Hf2TiCN2 [Imm2], biaxial ε∥ = +2.25%, (001) plane by LAK → D(E) averaged from about 0.2 eV below to about 0.2 eV above EF 0.317 states/eV per atom